Simulation summary

Formula	Case	Method	Remark	Result
antipolar Pbca ZrO2 (211) slab in vacuum (5 cation layers)	indexed on a 10.1 × 5.3 × 5.1 Å cell, with 3 HF taken up on each face per 91 Å² cell	r²SCAN+rVV10	not checked against measurements	layer-averaged bond length for cation layer 1 (layer 1 outermost, both faces averaged) 2.143 Å; layer-averaged bond length for cation layer 2 (layer 1 outermost, both faces averaged) 2.151 Å; layer-averaged bond length for cation layer 3 (layer 1 outermost, both faces averaged) 2.150 Å
a free-standing (001) film of 10 cation layers cut from rutile (P42/mnm) GeO2	2×2 cell, with 4 H2O taken up on each face per 78 Å² cell	r²SCAN+rVV10	not checked against measurements	layer-averaged bond length for cation layer 1 (layer 1 outermost, both faces averaged) 1.827 Å; layer-averaged bond length for cation layer 2 (layer 1 outermost, both faces averaged) 1.885 Å; layer-averaged bond length for cation layer 3 (layer 1 outermost, both faces averaged) 1.888 Å; layer-averaged bond length for cation layer 4 (layer 1 outermost, both faces averaged) 1.888 Å; layer-averaged bond length for cation layer 5 (layer 1 outermost, both faces averaged) 1.887 Å
freestanding Hf0.5Zr0.5O2 membrane with (011) faces and 8 cation layers, derived from the monoclinic P21/c polymorph	Hf and Zr in alternate planes, with 3 × (O added as a peroxide) on each face per 38 Å² cell	r²SCAN+rVV10	not checked against measurements	average bond length in cation layer 1 from the surface with the higher vacuum level 2.133 Å; average bond length in cation layer 2 from the surface with the higher vacuum level 2.139 Å; average bond length in cation layer 3 from the surface with the higher vacuum level 2.140 Å; average bond length in cation layer 4 from the surface with the higher vacuum level 2.135 Å; average bond length in cation layer 5 from the surface with the higher vacuum level 2.133 Å; average bond length in cation layer 6 from the surface with the higher vacuum level 2.142 Å
freestanding (110)-oriented tetragonal HfO2 (P42/nmc) thin film with a thickness of 8 cation layers	indexed on a 3.6 × 3.6 × 5.2 Å cell, in-plane lattice relaxed, with areas as cut, bare	r²SCAN+rVV10	not checked against measurements	average bond length in cation layer 1 from the surface with the higher vacuum level 2.051 Å; average bond length in cation layer 2 from the surface with the higher vacuum level 2.124 Å; average bond length in cation layer 3 from the surface with the higher vacuum level 2.148 Å; average bond length in cation layer 4 from the surface with the higher vacuum level 2.146 Å; average bond length in cation layer 5 from the surface with the higher vacuum level 2.145 Å; average bond length in cation layer 6 from the surface with the higher vacuum level 2.147 Å